Calculated properties

| Compound | Symmetry | Theory | Result |
|---|---|---|---|
| Cs$_{2}$PrSmS$_{4}$ | P2/m, #10 | r²SCAN+rVV10 | formation energy -2.13 eV per atom |
| Zr$_{6}$CI$_{12}$ | R$\bar{3}$, #148 | r²SCAN+rVV10 | hole mass (in the ab plane) 18 m_e; hole mass (along c) 0.61 m_e |
| Ce$_{2}$IrPdGe$_{4}$ | Amm2, #38 | r2SCAN | electrons per atom (filled shells, Ce 5d) 2.2; band centre from the Fermi level (filled shells, Ce 5d) -2.51 eV; electrons per atom (filled shells, Ce 4f) 1.1; band centre from the Fermi level (filled shells, Ce 4f) -0.39 eV; electrons per atom (filled shells, Ir 5d) 8.0; band centre from the Fermi level (filled shells, Ir 5d) -3.07 eV |
| FeRuAl$_{2}$ | P2/m, #10 | r2SCAN | shear modulus 97.7 GPa; Young's modulus 244 GPa; Poisson ratio 0.25; density 6.72 g/cm³; hydrostatic bulk modulus 159 GPa; universal anisotropy index 0.36 |
| La$_{4}$AsSe$_{3}$ | Cmmm, #65 | r²SCAN+rVV10 | elastic constant (C44) 23.7 GPa; elastic constant (C55) 81.4 GPa; elastic constant (C66) 23.5 GPa |
| K$_{2}$MgCdSb$_{2}$ | P$\bar{4}$m2, #115 | HSE06 | computed band gap 1.08 eV |
| La$_{3}$CoGa$_{10}$ | Pmmm, #47 | r2SCAN | permittivity at 633 nm (ε1) 4.2; permittivity at 633 nm (ε2) 23 |
| Li4MnIrO6 | C2 | r²SCAN+U | hole mass (at 3° from [10−1]) 2.4 m_e; hole mass (at 3° from [101]) 3.5 m_e; hole mass (along b) 5.7 m_e |
| Sc4Fe2In5 | P2/m | r2SCAN | mean Bader charge (Sc) 1.41 e; mean Bader charge (Fe) -1.14 e; mean Bader charge (In) -0.67 e |
| LaPt$_{3}$Sn | P4mm, #99 | r2SCAN | colour CIELAB (L*) 79; colour CIELAB (a*) 2; colour CIELAB (b*) 6; colour CIELAB (C*) 6 |
| NiSc2NpO8 | C2/m | HSE06 | computed least direct gap 2.13 eV |
| Ta$_{5}$Se$_{2}$ | I4/mmm, #139 | r²SCAN+rVV10 | states at the Fermi level per eV per atom of its element (Ta 5d) 0.71; states at the Fermi level per eV per atom of its element (Se 4p) 0.14 |
| SmYNCl$_{3}$ | C2/m, #12 | r2SCAN | distance to the next valence band 0.52 eV |
| VRuB | P$\bar{6}$2m, #189 | r2SCAN | mean Bader basin volume (V) 8.7 Å³; mean Bader basin volume (Ru) 14.5 Å³; mean Bader basin volume (B) 9.1 Å³ |
| CuNi$_{2}$Co$_{3}$S$_{8}$ | R3m, #160 | r2SCAN | elastic constant (C11) 178 GPa; elastic constant (C12) 77.0 GPa; elastic constant (C13) 77.7 GPa; elastic constant (C33) 176 GPa; elastic constant (C44) 50.0 GPa; elastic constant (C14) -0.4 GPa |
| KCaBO$_{3}$ | C2/m, #12 | r2SCAN | hole mass (at 23° from c) 5.4 m_e; hole mass (along b) 6.6 m_e; hole mass (at 6° from [101]) 15 m_e |
| Y2PdZn4Ga3 | P-4m2 | r2SCAN | bulk modulus 93 GPa |
| γ-MnO$_{2}$ | C2/m, #12 | r²SCAN+U | electron mass (at 39° from a) 0.79 m_e; electron mass (along b) 1.1 m_e; electron mass (at 39° from the normal to the ab plane) 1.3 m_e |
| Hf$_{2}$MoSb | P4/mmm, #123 | r2SCAN | states at Fermi level with spin-orbit coupling 0.57 per eV per atom |
| Sr$_{2}$Ni$_{4}$SnSb$_{3}$ | P$\bar{4}$m2, #115 | r2SCAN | interband ε2 (0.5 eV) 56; interband ε2 (0.75 eV) 26; interband ε2 (1 eV) 24; interband ε2 (1.25 eV) 15; interband ε2 (1.5 eV) 13; interband ε2 (2 eV) 8.7 |
| La2Sc3Pt4 | P21/c | r2SCAN | field gradient Vzz (La) 9.24 ×10²¹ V/m²; field gradient's asymmetry (La) 0.17; quadrupole coupling size (La) 46.0 MHz; highest NQR line (La) 9.83 MHz |
| Sr$_{2}$Au$_{3}$Al$_{5}$ | Ibam, #72 | r2SCAN | mean Bader charge (Sr) 1.38 e; mean Bader charge (Au) -2.52 e; mean Bader charge (Al) 0.96 e |
| AuRhSe2 | R-3m | r2SCAN | electron mass (in the ab plane) 0.35 m_e; electron mass (along c) 0.22 m_e |
| Co$_{3}$Pa(BO$_{3}$)$_{4}$ | C2, #5 | r²SCAN+U | mean Bader charge (Co) 1.59 e; mean Bader charge (Pa) 3.05 e; mean Bader charge (B) 2.42 e; mean Bader charge (O) -1.46 e |